{"compound": "Pt4FeMn3", "space_group": "P2/m", "method": "PET-OMat-S (machine-learned potential)", "remark": "without LO-TO splitting", "top zone-centre optical mode [cm⁻¹]": 236}
{"compound": "C15H10O2", "space_group": "P-1", "method": "HSE06+D3(BJ)", "remark": "without LO-TO splitting", "top zone-centre optical mode [cm⁻¹]": 3258}
{"compound": "BaSrO2", "space_group": "P-6m2", "system": "-1% uniaxial strain along [11-20]", "method": "DFT-PBEsol", "remark": "without LO-TO splitting", "top zone-centre optical mode [cm⁻¹]": 451}
{"compound": "KRbGeF6", "space_group": "P312", "method": "DFT-PBEsol", "remark": "without LO-TO splitting", "top zone-centre optical mode [cm⁻¹]": 573}
{"compound": "CoAuS2", "space_group": "P63/mmc", "method": "MACE-MPA-0 (machine-learned potential)", "remark": "without LO-TO splitting", "top zone-centre optical mode [cm⁻¹]": 366}
{"compound": "ordered BaSn0.5Ge0.5O3", "space_group": "P4/mmm", "method": "SevenNet-l3i5 (machine-learned potential)", "remark": "without LO-TO splitting", "top zone-centre optical mode [cm⁻¹]": 639}
{"compound": "C12H10N2Te2", "space_group": "P1", "system": "at 1.5 GPa", "method": "r2SCAN+D3(BJ)", "remark": "without LO-TO splitting", "top zone-centre optical mode [cm⁻¹]": 3140}
{"compound": "GePtO4", "space_group": "I41md", "method": "DFT-PBEsol", "remark": "without LO-TO splitting", "top zone-centre optical mode [cm⁻¹]": 822}
{"compound": "Ti5VTa4", "space_group": "P4/mmm", "method": "DFT-PBEsol", "remark": "without LO-TO splitting", "top zone-centre optical mode [cm⁻¹]": 247}
{"compound": "ordered Mg0.75Hg0.25S0.75Se0.25", "space_group": "Amm2", "method": "PET-OMat-S (machine-learned potential)", "remark": "without LO-TO splitting", "top zone-centre optical mode [cm⁻¹]": 326}
{"compound": "B2 PtAl", "space_group": "Pm-3m", "method": "DFT-PBEsol", "remark": "without LO-TO splitting", "top zone-centre optical mode [cm⁻¹]": 226}
{"compound": "Sc3Se2S", "space_group": "Immm", "method": "MACE-MPA-0 (machine-learned potential)", "remark": "without LO-TO splitting", "top zone-centre optical mode [cm⁻¹]": 353}
{"compound": "CsCN", "space_group": "Pmmn", "method": "DFT-HSE06", "remark": "without LO-TO splitting", "top zone-centre optical mode [cm⁻¹]": 2172}
{"compound": "Ru3CoW", "space_group": "Cm", "method": "PET-OMat-S (machine-learned potential)", "remark": "without LO-TO splitting", "top zone-centre optical mode [cm⁻¹]": 213}
{"compound": "IrSi4O10", "space_group": "P4/ncc", "method": "BEEF-vdW", "remark": "without LO-TO splitting", "top zone-centre optical mode [cm⁻¹]": 1232}
{"compound": "GaFeSc2C", "space_group": "P4/mmm", "method": "DFT-PBEsol", "remark": "without LO-TO splitting", "top zone-centre optical mode [cm⁻¹]": 804}